{"formula": "hydroxylated α-cristobalite SiO2(101) (single silanols, 4.9 OH/nm²)", "case": "band of the Si-O stretch of OH bonded to Si (mixed with the motion of the slab's own bonds; 3 modes per cell) at the reacting site after the step Y-O-H* + HfCl4 → Y-O-HfCl3* + HCl (earlier: YCp3 binds at O-H and loses Cp as CpH, then H2O replaces the grafted group's Cp with OH, releasing CpH (twice)), slab model with a cell area of 1.6 nm²", "xc": "rev-vdW-DF2", "remark": "such values missed their lab check in r2SCAN+rVV10; one OH had gained or lost an atom beforehand, which the equation doesn't show; the product may have lower forms", "mean harmonic wavenumber weighted by IR intensity [cm-1]": 884}
{"formula": "clean Ir(111) surface", "case": "band of the in-plane vibration of H bonded to three Ir (the 2nd highest in wavenumber of 3 such; one mode per cell) at the reacting site after the step SiH3* → SiH2* + H* (earlier: SiH4 dissociates at its bond to H), slab model with a cell area of 1.0 nm²", "xc": "r2SCAN+rVV10", "remark": "such values missed their lab check in r2SCAN+rVV10; one H had left the Si atom beforehand, which the equation doesn't show; the product may have lower forms", "harmonic vibrational frequency [cm-1]": 480, "harmonic frequency ω of the deuterated analog (D for H) [cm-1]": 340}
{"formula": "diamond (carbon)", "case": "Li_{C}, defect charge 0, electron spin 3/2, point symmetry close to C_3v", "xc": "r2SCAN on HSE06 geometries", "total spin population on the C atoms [electrons]": 2.70, "total spin population on the Li atoms [electrons]": 0.30}
{"formula": "rutile stannic oxide", "sg": "P4_2/mnm, tetragonal", "case": "Ta_{Sn}–Ga_{Sn}, charge +1, spin 1/2, about Cs symmetry, nucleus: Ta with 6 O at 1.90 to 2.06 Å, part of the defect, 4.83 Å from the atom with the most spin", "xc": "DD-PBE0 on HSE06 geometries", "remark": "transition-metal guests' couplings missed their lab check; the isotropic part lacks core polarization", "axial component b of the ¹⁸¹Ta hyperfine tensor (A∥ = A_iso + 2b) [MHz]": 0.08}
{"formula": "amorphous In-Ga-Zn-O (In:Ga:Zn = 3:2:1)", "case": "O atom (neighbours Ga at 1.82 Å (which has 4 O), Ga at 1.83 Å (4 O), In at 2.11 Å (6 O)), defect-free, melt-quenched sample 4, broadened by 1 eV, energy scale aligned to the experimental peak of ZnO", "xc": "LAK with a full core hole on r2SCAN geometries", "remark": "not checked against measurements; a learned potential made the glass", "cross section at the 1st of 3 maxima in the O K-edge NEXAFS spectrum [Mb]": 0.63, "σ_abs at O K-edge peak 2 of 3 [Mb]": 1.30, "photoabsorption cross-section σ at the 3rd of 3 O K-edge peaks [Mb]": 0.36}
{"formula": "5-atom Re nanocluster on the hydroxylated α-Al2O3(0001) surface carrying 15.3 bridging OH per nm²", "case": "lowest total energy among the structures sampled, no cluster-surface reaction", "xc": "PBEsol", "remark": "the same calculation in r2SCAN+rVV10 missed its lab check; rests on an intact structure that is metastable against reacting with the surface", "average adatom–adatom binding energy per atom of the cluster, isolated-adatom reference (positive = attractive) [eV]": 4.23, "energy required to detach a single atom from the cluster onto the bare surface as an isolated adatom [eV]": 5.74, "formation energy per atom relative to the bulk metal [eV]": 3.89, "cohesive energy per atom of the adsorbed cluster, including its bonding to the surface, vs. free atoms (positive = bound) [eV]": 4.90, "fragmentation energy into adsorbed clusters of 3 and 2 atoms [eV]": 6.53}
{"formula": "indium gallium oxide (amorphous, 3 In per 1 Ga)", "case": "nearest metal to an H on metal at interstitial H (charge -1)", "xc": "r2SCAN ΔSCF", "remark": "not checked against measurements; a learned potential made the glass; some sites may ionize in a larger cell; some sites aren't minima in HSE06; some sites include a lasting rearrangement of the glass; most sites probably have a lower form", "1σ width of the In 3d core-level shift (CLS) distribution for the 26 sites where that species is In [eV]": 0.25}
{"formula": "monoclinic zirconium oxide", "case": "W_{Zr}, charge -1, spin 3/2, about C1 symmetry, nucleus: O with 2 Zr at 2.00 to 2.15 Å and 1 W at 2.03 Å, 2.03 Å from the atom with the most spin", "xc": "HSE06", "isotropic hyperfine parameter a for ¹⁷O [MHz]": 1.21, "anisotropic part b of the ¹⁷O hyperfine interaction (A∥ = a_iso + 2b) [MHz]": 1.58, "CQ(¹⁷O) [MHz]": -1.39, "quadrupolar asymmetry parameter ηQ": 0.52, "atomic spin population (Voronoi partitioning) [electrons]": 0.103, "s contribution to the site's PAW-sphere spin magnetisation [electrons]": -0.001}